DFT results

RaSr2F6 (I4/mmm); r2SCAN; computed SOC-corrected minimum direct gap 6.73 eV
Cs2PuI2Cl4 (I4/mmm); r2SCAN+rVV10; NN Pu–Cl separation 2.59 Å; NN Pu–I separation 2.97 Å; NN Cs–Cl separation 3.85 Å
AcIBr2 (Cmcm); r2SCAN+rVV10; principal EFG component V_zz at the Ac site 12.6 ×10²¹ V/m²; actinium electric field gradient (EFG) asymmetry parameter 0.41; principal EFG component V_zz at the I site -23.7 ×10²¹ V/m²; iodine electric field gradient (EFG) asymmetry parameter 0.59; magnitude of e²qQ/h at the I site 395 MHz; highest-frequency I NQR line 112 MHz
V4Cr3Ni (Pmmm); r2SCAN; bulk resistivity times mean free path along the axis where the product is largest 14.9 ×10⁻¹⁶ Ω m²; spin polarization of the current 16 %
YRuRhB2 (I-4m2); r2SCAN; principal EFG component V_zz at the Y site -11.9 ×10²¹ V/m²; yttrium electric field gradient (EFG) asymmetry parameter 0.00; principal EFG component V_zz at the Ru site 11.7 ×10²¹ V/m²; ruthenium electric field gradient (EFG) asymmetry parameter 0.00; magnitude of e²qQ/h at the Ru site 130 MHz; highest-frequency Ru NQR line 38.9 MHz
CaSn3 (P4mm); r2SCAN; shortest Sn–Sn bond length 3.19 Å; NN Ca–Sn separation 3.35 Å
LuHI2 (P63/mmc); r2SCAN+rVV10; effective mass of electrons 0.71 m0
ScIrAu2 (P4/mmm); r2SCAN; L* (CIELAB colour) 84; a* 0.00; b* value 2; CIELAB chroma 2
Ti2RhAl (I4/mmm); r2SCAN; Ti 3d orbital occupancy per atom 2.9; occupied Ti 3d band centre relative to E_F -1.50 eV; Rh 4d orbital occupancy per atom 8.4; occupied Rh 4d band centre relative to E_F -3.37 eV; Al 3p orbital occupancy per atom 2.4; occupied Al 3p band centre relative to E_F -3.07 eV
La3CuO6 (Cmc21); r2SCAN; hole effective mass along c 1.7 m0; b-axis hole mass m_h,b 28 m0; m_h* along a 37 m0
KCe2CuS5 (I4/mcm); r2SCAN; in-plane (ab) electron effective mass 12 m0
V4SiTe4 (Pbam); r2SCAN+rVV10; shortest Si–Si bond length 2.29 Å; NN V–Si separation 2.45 Å; NN V–Te separation 2.68 Å